Calculations on a C atom (bonded to 3 H and Al; one of 2 alike) of intact adsorbed AlMe2Cl on α-quartz SiO2(0001) with a geminal silanol surface concentration of 9.7 × 10¹⁴ cm⁻² (θ = 0.70 nm⁻²) with r²SCAN ΔSCF on r²SCAN+rVV10 geometries (remark: not checked against measurements) yield a C 1s binding energy shift relative to C bonded to 3 H and Al in gas-phase AlMe2Cl of -1.38 eV, an initial-state part of the C 1s shift (relative to C bonded to 3 H and Al in gaseous AlMe2Cl) of -0.74 eV and a final-state (screening) part of the C 1s shift (relative to C bonded to 3 H and Al in gaseous AlMe2Cl) of -0.64 eV.
Calculations on a C atom (bonded to 3 F and C; one of 2 alike) of intact adsorbed hexafluoroacetylacetone (enol) on bare Si(100), with buckled dimers (p(2×2)) (coverage 0.85 per nm²) with r²SCAN ΔSCF on r²SCAN+rVV10 geometries (remark: not checked against measurements; less sure, as electrons probably drifted into a level that the hole pulls down) yield a C 1s core-level shift (CLS) referenced to C in gas-phase hfacH bound to 3 F and C with bond lengths to heavy atoms of 1.32, 1.34, 1.35 and 1.54 Å of -1.55 eV and a final-state (screening) part of the C 1s shift (relative to C bonded to 3 F and C in gaseous Hhfac, 1.32, 1.34, 1.35 and 1.54 Å from its heavy neighbours) of -1.36 eV.
With HSE06 ΔSCF on r²SCAN geometries, we obtain for As on Si's site next to interstitial H in 4H-SiC in P63mc (4H polytype, charge 0, on the Si site with 4 C at 1.88 to 1.89 Å, atom: C with 4 Si at 1.86 to 1.89 Å, 2.2 Å from the defect) (remark: such values missed their lab check) a C 1s binding energy shift with respect to the corresponding site in the pristine bulk of -0.24 eV and a C 1s BE shift referenced to the mean over C sites in the pristine host of -0.22 eV.
Calculations on a C atom (bonded to 3 Si at 1.78 to 1.79 Å; 3.1 Å from the defect's centre; 0.8 Å into the 4H-SiC from the interface at the C face (000-1) of 4H-SiC) at a C dangling bond (backed by three Si) with added F (charge -2; 0.1 Å into the 4H-SiC from the interface at the C face (000-1) of 4H-SiC) in a stack of SiO2/4H-SiC (polar faces, model 3) with PBEsol ΔSCF on HSE06 geometries (remark: atoms' shifts narrowly missed their lab check; one small model of the interface) yield a C 1s XPS chemical shift from the mean binding energy in the defect-free 4H-SiC interior of -2.36 eV, an initial-state component of the C 1s binding-energy shift, referenced to the average peak position inside pristine 4H-SiC of -2.33 eV and a C 1s binding energy shift due to final-state effects, relative to the average inside the 4H-SiC with the defect absent of -0.03 eV.
Calculations on a C atom (in CH3Zn; bonded to 3 H and Zn) of reacted ZnMe2 (split into CH3Zn (on Ir) and CH3 (on Ir)) on (2×2)-O_fcc/Ir(111) at θ_O = 0.25 (θ = 0.98 nm⁻²) with r²SCAN ΔSCF on r²SCAN+rVV10 geometries (remark: not checked against measurements; other products may be lower) yield a core-level C 1s binding-energy shift (relative to C bonded to 3 H and Zn in gaseous ZnMe2, after adding the adsorbate-free surface's work function) of -1.22 eV, an initial-state part of the C 1s shift (relative to C bonded to 3 H and Zn in gaseous ZnMe2, after adding the adsorbate-free surface's work function) of 0.79 eV and a final-state (screening) part of the C 1s shift (relative to C bonded to 3 H and Zn in gaseous ZnMe2, after adding the adsorbate-free surface's work function) of -2.01 eV.
With r²SCAN ΔSCF on r²SCAN+rVV10 geometries, we obtain for a C atom (in a molecule with no bond to the surface; bonded to 3 H and Si; one of 6 alike) of intact adsorbed SiMe3(NHSiMe3) on InGaZnO4 (amorphous, 6.9 surface OH per nm²) (θ = 0.86 nm⁻²) (remark: not checked against measurements; one small patch, and a learned potential made the glass; the surface is metastable, as it has a lower form) a core-level C 1s binding-energy shift (relative to C bonded to 3 H and Si in gaseous SiMe3(NHSiMe3)) of -0.34 eV, an initial-state part of the C 1s shift (relative to C bonded to 3 H and Si in gaseous SiMe3(NHSiMe3)) of 0.44 eV and a final-state (screening) part of the C 1s shift (relative to C bonded to 3 H and Si in gaseous SiMe3(NHSiMe3)) of -0.78 eV.
Calculations on a C atom (in C8H10O2Ru; bonded to O and Ru) of reacted tricarbonyl(2,3-dimethylbutadiene)ruthenium (split into C8H10O2Ru (on Mo and O) and CO (on Mo)) on Mo(110), with half a layer of O in threefold hollows (2×1) (coverage 0.89 per nm²) with RPBE ΔSCF on r²SCAN+rVV10 geometries (remark: not checked against measurements; other products may be lower) yield a C 1s core-level shift (CLS), vacuum-referenced by adding the adsorbate-free surface's work function, from the C with bonded neighbors O and Ru in gaseous Ru(dmbd)(CO)3 of -1.55 eV.
With PBEsol ΔSCF on r²SCAN geometries, we obtain for a B–H defect pair (B_C–H_i) in cubic diamond (carbon) (charge 0, atom: C with 1 B at 1.53 Å and 3 C at 1.53 Å, 1.5 Å from the defect) (remark: such values missed their lab check) a change in carbon 1s binding energy from its perfect-crystal value of -0.95 eV.